Relaxed structures from a DFT study of Na on Zn's site at the Zn core of the 30° Shockley partial in ZnTe (F-43m)

They can include metastable forms and reference structures, such as a clean host or a free molecule. Learned potentials proposed many of the starting structures, and made any amorphous part.

The defect in the dipole's cell (NaTe288Zn287, charge -1), relaxed in r2SCAN:
576
Lattice="23.1802 -21.2111 1.0321 21.8721 21.2111 -1.1864 0 0 17.2967" pbc="T T T"
Te 11.876 10.107 -0.559
Zn 29.38 11.1 -0.54
Te 29.383 13.719 -0.501
Te 16.928 6.584 -0.382
Zn 26.938 7.521 -0.387
Te 19.41 10.124 -0.376
Te 26.906 10.162 -0.429
Zn 14.384 10.98 -0.447
Zn 21.909 11.015 -0.37
Te 14.414 13.648 -0.442
Te 21.92 13.665 -0.352
Zn 16.925 14.527 -0.364
Zn 24.42 14.567 -0.384
Zn 24.502 3.979 -0.255
Te 24.453 6.621 -0.34
Zn 19.424 7.47 -0.341
Te 24.458 17.211 -0.314
Zn 19.502 18.089 -0.267
Te 22.035 3.078 -0.235
Zn 22.231 0.438 -0.06
Te 19.768 -0.456 -0.043
Te 27.248 -0.446 -0.039
Zn 14.735 0.342 0.004
Zn 29.681 0.524 -0.046
Te 24.944 -3.973 0.129
Zn 19.898 -3.098 0.112
Te 17.426 -3.985 0.172
Zn 27.437 -3.096 0.163
Te 30.059 -7.495 0.293
Te 32.59 -3.916 0.288
Te 15.006 -7.517 0.351
Zn 32.566 -6.606 0.381
Zn 12.473 -3.077 0.352
Zn 10.015 -6.621 0.584
Te 10 -4.016 0.638
Zn 35.147 -3.175 0.647
Te 40.164 -4.025 0.742
Zn 5.089 -3.083 0.806
Te 35.428 -0.516 0.933
Te 42.823 -0.464 0.896
Te 5.179 -0.436 0.927
Zn 40.363 0.45 0.949
Zn 2.734 0.461 1.025
Te 40.554 3.093 1.169
Zn 35.762 4.072 1.233
Te 33.34 3.157 1.279
Zn 5.519 3.974 1.277
Zn 33.196 0.646 1.402
Te 35.67 6.691 1.403
Zn 8.107 7.463 1.488
Te 10.688 2.974 1.568
Zn 30.662 7.633 1.639
Te 30.637 10.251 1.598
Zn 13.171 3.896 1.726
Te 13.152 6.57 1.68
Te 15.649 10.114 1.728
Zn 25.659 11.041 1.743
Zn 28.152 14.594 1.683
Te 20.7 6.605 1.83
Te 28.203 6.643 1.759
Zn 15.652 7.449 1.766
Zn 23.191 7.494 1.822
Te 23.166 10.14 1.788
Zn 18.152 10.996 1.782
Te 18.173 13.653 1.799
Te 25.659 13.682 1.766
Zn 20.679 14.545 1.815
Te 18.281 3.07 1.887
Te 25.755 3.086 1.907
Zn 20.761 3.956 1.914
Zn 28.218 3.998 1.892
Te 20.729 17.196 1.885
Zn 23.237 18.106 1.861
Zn 11.171 0.3 1.982
Te 23.499 -0.457 2.116
Te 30.981 -0.429 2.133
Zn 18.5 0.428 2.105
Zn 25.962 0.451 2.103
Te 16.052 -0.471 2.173
Te 26.157 -18.101 2.28
Zn 21.185 -17.214 2.305
Te 21.171 -3.982 2.282
Te 28.736 -3.974 2.348
Zn 16.168 -3.106 2.339
Zn 23.653 -3.1 2.272
Te 21.25 -14.568 2.385
Te 28.754 -14.576 2.406
Zn 23.756 -13.683 2.372
Te 23.775 -11.031 2.397
Zn 26.281 -10.158 2.42
Zn 18.779 -10.144 2.429
Te 18.751 -7.505 2.41
Te 26.271 -7.502 2.387
Zn 21.237 -6.625 2.365
Zn 28.776 -6.638 2.44
Zn 31.24 -3.095 2.391
Zn 16.286 -13.656 2.469
Te 31.3 -11.072 2.512
Te 16.29 -11.024 2.506
Zn 13.755 -6.641 2.528
Te 13.716 -4.025 2.481
Zn 33.807 -10.199 2.618
Te 33.822 -7.516 2.566
Zn 11.276 -10.135 2.677
Te 11.267 -7.514 2.717
Zn 36.345 -6.692 2.752
Te 36.402 -4.028 2.823
Zn 8.806 -3.096 2.844
Te 6.302 -3.989 2.943
Zn 38.929 -3.133 2.91
Te 8.86 -0.471 3.083
Te 39.099 -0.47 3.099
Zn 6.439 0.484 3.082
Zn 36.666 0.508 3.129
Zn 44.074 0.452 3.072
Te 1.479 -0.45 3.172
Zn 39.33 4.004 3.347
Te 6.778 3.112 3.443
Te 36.827 3.126 3.447
Zn 9.367 3.919 3.642
Zn 34.393 7.624 3.584
Na 32.012 4.014 3.653
Te 9.353 6.589 3.675
Te 31.921 6.864 3.758
Zn 11.873 7.434 3.823
Te 11.881 10.117 3.77
Zn 29.394 11.084 3.793
Te 29.386 13.71 3.831
Te 14.506 3.048 3.943
Te 16.933 6.592 3.946
Zn 26.942 7.519 3.921
Te 19.412 10.127 3.948
Te 26.911 10.161 3.895
Zn 14.389 10.983 3.883
Te 14.417 13.649 3.891
Zn 24.422 14.568 3.938
Zn 16.992 3.936 4.031
Te 24.457 6.617 3.984
Zn 19.429 7.473 3.984
Zn 21.911 11.016 3.952
Te 21.922 13.665 3.971
Zn 16.928 14.529 3.962
Te 24.459 17.211 4.006
Te 22.04 3.078 4.092
Te 29.35 3.074 4.067
Zn 24.513 3.973 4.07
Zn 19.505 18.088 4.058
Te 12.355 -0.496 4.311
Te 19.776 -0.456 4.28
Te 27.206 -0.501 4.282
Zn 14.789 0.422 4.324
Zn 22.238 0.438 4.263
Zn 29.615 0.511 4.267
Zn 24.928 -17.214 4.449
Zn 19.908 -3.096 4.438
Te 22.411 -18.111 4.455
Te 24.998 -14.563 4.53
Te 22.493 -7.512 4.533
Zn 24.987 -6.644 4.538
Te 17.439 -3.985 4.501
Te 24.92 -3.999 4.452
Zn 27.411 -3.134 4.483
Te 17.512 -14.568 4.617
Zn 20.009 -13.682 4.556
Zn 27.518 -13.696 4.57
Te 20.02 -11.038 4.587
Te 27.538 -11.035 4.588
Zn 22.516 -10.159 4.559
Te 30.058 -7.506 4.619
Zn 17.499 -6.617 4.577
Te 32.581 -3.918 4.607
Zn 12.456 -3.105 4.634
Zn 30.056 -10.182 4.668
Zn 15.052 -10.126 4.682
Te 15.022 -7.505 4.679
Zn 32.563 -6.607 4.702
Te 12.563 -10.969 4.815
Zn 10.02 -6.639 4.904
Te 10.001 -4.026 4.978
Zn 35.128 -3.149 4.975
Te 40.166 -4.023 5.067
Zn 5.09 -3.085 5.124
Te 42.824 -0.465 5.224
Te 5.187 -0.438 5.234
Te 35.376 -0.476 5.263
Zn 40.364 0.449 5.277
Zn 2.741 0.462 5.341
Zn 10.045 0.302 5.405
Te 40.558 3.093 5.486
Zn 5.535 3.97 5.617
Zn 35.67 4.075 5.679
Te 35.661 6.695 5.71
Te 10.587 2.966 5.81
Zn 8.117 7.446 5.847
Zn 30.659 7.629 5.907
Zn 33.196 0.672 5.985
Te 13.127 6.518 6.005
Te 30.636 10.249 5.959
Zn 28.144 14.588 6.009
Te 33.25 3.175 6.112
Zn 13.134 3.814 6.059
Te 28.195 6.651 6.084
Zn 15.628 7.424 6.093
Zn 23.192 7.492 6.142
Te 15.642 10.095 6.053
Te 23.165 10.138 6.111
Zn 18.145 10.987 6.106
Zn 25.657 11.037 6.062
Te 18.173 13.647 6.123
Te 25.654 13.676 6.089
Zn 20.679 14.542 6.139
Te 18.288 3.069 6.217
Zn 20.766 3.956 6.24
Zn 28.166 4.008 6.174
Te 20.702 6.605 6.154
Te 20.733 17.194 6.209
Zn 23.242 18.105 6.185
Te 25.725 3.08 6.27
Te 23.496 -0.461 6.446
Te 30.946 -0.465 6.446
Zn 18.505 0.426 6.423
Zn 25.959 0.446 6.418
Te 16.056 -0.465 6.489
Te 26.167 -18.102 6.603
Zn 21.186 -17.213 6.623
Te 21.17 -3.984 6.612
Zn 23.652 -3.104 6.599
Te 21.249 -14.568 6.707
Te 28.76 -14.58 6.738
Zn 23.754 -13.683 6.694
Te 23.773 -11.033 6.721
Zn 26.277 -10.161 6.743
Te 18.75 -7.508 6.739
Te 26.265 -7.506 6.71
Zn 21.236 -6.627 6.693
Te 28.724 -3.986 6.67
Zn 16.155 -3.105 6.651
Zn 31.229 -3.119 6.715
Zn 16.285 -13.663 6.795
Te 31.303 -11.081 6.848
Te 16.288 -11.03 6.833
Zn 18.778 -10.147 6.757
Zn 13.752 -6.625 6.843
Zn 28.77 -6.645 6.762
Te 13.701 -4.009 6.799
Zn 33.806 -10.193 6.944
Te 33.821 -7.51 6.891
Zn 11.275 -10.131 6.992
Te 11.266 -7.51 7.049
Zn 36.342 -6.677 7.076
Te 36.396 -4.007 7.145
Zn 8.767 -3.058 7.149
Zn 38.931 -3.133 7.233
Te 6.285 -4 7.267
Te 39.102 -0.472 7.424
Zn 6.479 0.395 7.403
Zn 36.672 0.507 7.436
Zn 44.083 0.452 7.395
Te 8.872 -0.505 7.542
Te 1.491 -0.449 7.494
Zn 39.387 4.013 7.678
Te 6.765 3.059 7.779
Te 36.904 3.123 7.788
Zn 34.413 7.57 7.892
Zn 9.355 3.787 7.987
Te 9.363 6.509 8.016
Zn 31.877 4.131 8.125
Te 31.907 6.739 8.068
Zn 11.862 7.424 8.14
Te 11.877 10.109 8.089
Zn 29.381 11.1 8.125
Zn 26.931 7.529 8.234
Te 26.904 10.167 8.223
Zn 14.385 10.982 8.202
Te 14.414 13.651 8.21
Te 29.383 13.719 8.161
Te 14.49 3.009 8.271
Te 29.474 3.126 8.336
Zn 16.965 3.922 8.347
Te 16.929 6.582 8.267
Te 24.449 6.621 8.313
Zn 19.424 7.468 8.306
Te 19.412 10.122 8.271
Zn 21.91 11.014 8.274
Te 21.922 13.664 8.295
Zn 16.927 14.528 8.283
Zn 24.422 14.566 8.262
Te 24.46 17.21 8.333
Te 22.024 3.075 8.428
Zn 24.486 3.979 8.413
Zn 19.506 18.088 8.38
Te 12.338 -0.548 8.506
Te 19.766 -0.458 8.608
Te 27.238 -0.454 8.606
Zn 22.229 0.434 8.59
Zn 29.672 0.509 8.576
Zn 14.735 0.342 8.654
Te 22.412 -18.11 8.775
Zn 24.929 -17.214 8.767
Te 17.425 -3.987 8.822
Te 24.939 -3.978 8.777
Zn 19.896 -3.1 8.762
Zn 27.431 -3.102 8.805
Te 17.525 -14.561 8.94
Te 24.997 -14.562 8.852
Zn 20.021 -13.674 8.88
Zn 27.514 -13.69 8.892
Te 20.028 -11.031 8.913
Te 27.538 -11.029 8.912
Zn 22.524 -10.15 8.884
Te 22.503 -7.503 8.858
Te 30.057 -7.496 8.943
Zn 17.485 -6.623 8.901
Zn 24.998 -6.629 8.862
Te 32.579 -3.916 8.931
Zn 30.053 -10.168 8.988
Zn 15.028 -10.147 9.002
Te 15.005 -7.519 8.998
Zn 32.565 -6.607 9.029
Zn 12.473 -3.077 9.002
Te 12.532 -11.016 9.134
Zn 10.015 -6.621 9.234
Te 9.999 -4.016 9.289
Zn 35.118 -3.13 9.296
Te 40.167 -4.024 9.389
Zn 5.09 -3.083 9.454
Te 42.827 -0.465 9.545
Te 5.182 -0.436 9.574
Te 35.355 -0.441 9.578
Zn 40.369 0.451 9.597
Zn 2.738 0.461 9.672
Te 40.582 3.092 9.821
Zn 5.523 3.976 9.923
Zn 35.698 4.098 9.95
Te 35.672 6.71 10.038
Zn 8.109 7.465 10.136
Zn 33.168 0.758 10.186
Te 10.687 2.973 10.216
Zn 30.652 7.597 10.241
Te 33.185 3.309 10.263
Te 13.152 6.57 10.328
Te 30.643 10.217 10.264
Zn 28.149 14.598 10.337
Zn 13.169 3.896 10.374
Te 28.189 6.654 10.4
Zn 15.652 7.448 10.414
Te 15.65 10.113 10.374
Te 23.161 10.144 10.438
Zn 18.152 10.995 10.428
Zn 25.653 11.044 10.39
Te 18.176 13.652 10.445
Te 25.657 13.685 10.416
Te 18.275 3.067 10.54
Zn 28.222 4.02 10.484
Te 20.697 6.606 10.48
Zn 23.186 7.498 10.469
Zn 20.68 14.544 10.461
Te 20.732 17.195 10.531
Zn 23.24 18.105 10.508
Zn 11.17 0.3 10.631
Te 25.773 3.09 10.573
Zn 20.752 3.957 10.571
Zn 25.97 0.453 10.747
Te 16.05 -0.475 10.823
Te 23.507 -0.452 10.768
Te 30.975 -0.43 10.777
Zn 18.498 0.426 10.756
Te 26.162 -18.101 10.925
Te 21.175 -3.979 10.933
Zn 23.658 -3.096 10.922
Zn 21.208 -17.209 10.954
Te 21.257 -14.564 11.033
Zn 23.762 -13.678 11.02
Te 23.779 -11.027 11.046
Te 26.273 -7.496 11.036
Zn 21.238 -6.622 11.015
Te 28.737 -3.965 10.995
Zn 16.166 -3.11 10.989
Zn 31.245 -3.104 11.042
Te 28.757 -14.574 11.054
Zn 16.302 -13.65 11.115
Zn 26.284 -10.153 11.069
Zn 18.779 -10.141 11.078
Te 18.751 -7.504 11.06
Zn 28.778 -6.632 11.089
Te 13.714 -4.031 11.131
Te 31.303 -11.069 11.161
Te 16.287 -11.022 11.154
Te 33.824 -7.51 11.215
Zn 13.753 -6.649 11.175
Zn 33.81 -10.195 11.266
Zn 11.276 -10.145 11.316
Te 11.264 -7.525 11.367
Zn 36.343 -6.671 11.395
Te 36.394 -3.997 11.459
Zn 8.806 -3.096 11.495
Te 6.3 -3.986 11.595
Zn 38.931 -3.13 11.553
Te 8.859 -0.472 11.732
Te 39.095 -0.467 11.741
Zn 6.44 0.485 11.73
Zn 44.082 0.452 11.718
Te 1.486 -0.451 11.819
Zn 36.663 0.508 11.766
Zn 39.366 4.015 11.985
Te 6.779 3.113 12.092
Te 36.864 3.128 12.085
Zn 34.423 7.579 12.227
Zn 9.368 3.919 12.29
Te 9.354 6.59 12.323
Zn 31.875 4.156 12.397
Te 31.912 6.757 12.398
Te 11.882 10.119 12.417
Zn 29.389 11.08 12.441
Zn 11.874 7.435 12.471
Te 26.906 10.165 12.544
Zn 14.389 10.986 12.526
Te 14.418 13.653 12.528
Te 29.385 13.704 12.479
Te 14.502 3.046 12.592
Te 16.931 6.592 12.595
Te 24.452 6.622 12.633
Zn 19.426 7.475 12.634
Zn 26.932 7.528 12.569
Te 19.41 10.128 12.597
Zn 21.907 11.019 12.601
Te 21.919 13.667 12.62
Zn 16.93 14.529 12.607
Zn 24.418 14.569 12.588
Te 22.044 3.081 12.743
Te 29.484 3.137 12.658
Zn 16.986 3.936 12.681
Zn 24.515 3.981 12.724
Te 24.457 17.212 12.656
Zn 19.509 18.087 12.704
Te 19.779 -0.456 12.929
Te 27.248 -0.445 12.933
Zn 22.24 0.44 12.914
Zn 29.681 0.521 12.914
Te 12.353 -0.5 12.959
Zn 14.787 0.419 12.973
Te 22.431 -18.111 13.1
Zn 24.943 -17.211 13.096
Te 17.437 -3.992 13.15
Te 24.944 -3.971 13.101
Zn 19.906 -3.098 13.087
Zn 27.438 -3.095 13.132
Te 25.004 -14.559 13.178
Zn 20.022 -13.673 13.203
Zn 27.523 -13.691 13.219
Te 20.027 -11.029 13.235
Te 27.542 -11.029 13.237
Zn 22.524 -10.147 13.207
Te 22.504 -7.499 13.181
Zn 17.491 -6.627 13.226
Zn 25 -6.623 13.187
Te 17.523 -14.56 13.263
Zn 30.059 -10.177 13.317
Zn 15.034 -10.15 13.332
Te 15.012 -7.524 13.328
Te 30.06 -7.499 13.268
Te 32.583 -3.914 13.257
Zn 12.454 -3.109 13.283
Zn 32.567 -6.608 13.353
Te 12.535 -11.011 13.464
Zn 10.019 -6.644 13.553
Te 10 -4.031 13.626
Zn 35.123 -3.135 13.62
Te 40.17 -4.024 13.708
Zn 5.088 -3.08 13.773
Te 42.83 -0.466 13.866
Te 5.187 -0.434 13.883
Te 35.364 -0.449 13.907
Zn 40.372 0.448 13.915
Zn 2.741 0.464 13.99
Zn 10.045 0.302 14.055
Te 40.59 3.091 14.116
Zn 5.537 3.971 14.267
Zn 35.701 4.101 14.274
Te 35.676 6.71 14.369
Zn 33.174 0.757 14.493
Te 10.585 2.966 14.459
Te 33.187 3.31 14.491
Zn 8.118 7.447 14.495
Zn 30.655 7.599 14.592
Te 30.645 10.219 14.588
Zn 13.133 3.813 14.708
Te 13.126 6.518 14.654
Te 28.191 6.656 14.73
Zn 15.627 7.426 14.741
Te 15.64 10.097 14.699
Zn 25.652 11.037 14.716
Te 25.651 13.677 14.738
Zn 28.139 14.592 14.653
Zn 28.23 4.024 14.828
Te 20.701 6.606 14.802
Zn 23.189 7.497 14.794
Te 23.161 10.141 14.761
Zn 18.144 10.988 14.756
Te 18.171 13.648 14.771
Zn 20.677 14.543 14.789
Zn 23.24 18.106 14.835
Te 18.286 3.069 14.864
Te 25.78 3.092 14.894
Zn 20.762 3.958 14.887
Te 20.731 17.195 14.858
Te 16.056 -0.467 15.137
Te 23.509 -0.449 15.093
Te 30.984 -0.424 15.107
Zn 18.504 0.426 15.07
Zn 25.973 0.456 15.077
Zn 23.661 -3.094 15.248
Te 26.169 -18.1 15.255
Zn 21.212 -17.208 15.266
Zn 23.761 -13.676 15.342
Zn 21.24 -6.62 15.34
Te 21.178 -3.977 15.259
Te 28.742 -3.96 15.321
Zn 16.154 -3.107 15.298
Te 21.257 -14.563 15.355
Te 28.761 -14.578 15.386
Zn 16.306 -13.651 15.444
Te 23.779 -11.025 15.368
Zn 26.283 -10.15 15.391
Zn 18.781 -10.14 15.404
Te 18.753 -7.503 15.387
Te 26.275 -7.493 15.358
Zn 28.779 -6.627 15.411
Te 13.7 -4.013 15.447
Zn 31.252 -3.102 15.371
Te 31.305 -11.08 15.496
Te 16.289 -11.023 15.483
Te 33.823 -7.511 15.539
Zn 13.751 -6.63 15.491
Zn 33.807 -10.193 15.592
Zn 11.278 -10.14 15.65
Te 11.265 -7.519 15.696
Zn 36.346 -6.683 15.716
Te 36.404 -4.015 15.774
Zn 8.766 -3.059 15.796
Te 6.282 -3.997 15.914
Zn 38.938 -3.137 15.876
Zn 44.081 0.452 16.043
Te 39.114 -0.477 16.059
Te 1.489 -0.448 16.142
Zn 6.478 0.396 16.053
Zn 36.681 0.489 16.094
Te 8.871 -0.505 16.191
Zn 39.407 4.013 16.289
Te 6.764 3.059 16.429
Te 36.928 3.11 16.359
Zn 9.354 3.786 16.636
Zn 34.421 7.57 16.565
Zn 31.889 4.138 16.669
Te 9.362 6.508 16.665
Te 31.914 6.745 16.732
Zn 11.861 7.422 16.789
Te 14.49 3.009 16.919
Te 29.491 3.14 16.995
Zn 16.965 3.924 16.995
Te 12.338 -0.548 17.153
Te 22.41 -18.11 17.428
Zn 24.928 -17.214 17.419
Te 24.997 -14.561 17.501
Zn 20.022 -13.673 17.528
Zn 27.513 -13.69 17.54
Zn 22.526 -10.148 17.531
Te 22.506 -7.5 17.505
Zn 17.486 -6.621 17.55
Zn 25.001 -6.625 17.511
Te 17.527 -14.562 17.589
Te 20.03 -11.03 17.558
Te 27.538 -11.028 17.559
Zn 30.053 -10.167 17.635
Zn 15.03 -10.144 17.657
Te 12.535 -11.015 17.791
